Calculated properties

Q: What does PBEsol ΔSCF on r2SCAN+rVV10 geometries give for a surface O atom (bonded to Hf, and to Si of the adsorbate; accepting an H bond from O; 0.3 Å below the adsorbate-free surface's top heavy atom) beside the adsorbed product of the step O-H* + SiH(NMe2)3 → O-SiH(NMe2)2* + HNMe2 on hydroxylated (-111) facet of m-HfO₂ bearing 2.3 terminal and 2.3 bridging OH groups plus 2.3 adsorbed H₂O per nm² (adsorbate coverage of 0.76 per nm²) (remark: its lab check passed, but had no case like this; the product may have lower forms)?
A: The core-level O 1s binding energy (from the vacuum level of the adsorbate-free surface, calibrated to one measured line) is 535.55 eV and the core-level O 1s binding-energy shift (relative to the substrate's own line) is 0.66 eV.

Q: What does PBEsol ΔSCF on r2SCAN+rVV10 geometries give for a surface O atom (bonded to H and Si, and to Ga of the adsorbate; donating an H bond to O; 0.1 Å below the adsorbate-free surface's top heavy atom) beside intact adsorbed GaI3 on α-cristobalite SiO₂(101) surface with 4.9 single silanol groups per nm² (adsorbate coverage of 0.61 per nm²) (remark: its lab check passed, but had no case like this)?
A: The core-level O 1s binding energy (from the vacuum level of the adsorbate-free surface, calibrated to one measured line) is 539.17 eV and the core-level O 1s binding-energy shift (relative to the substrate's own line) is 1.23 eV.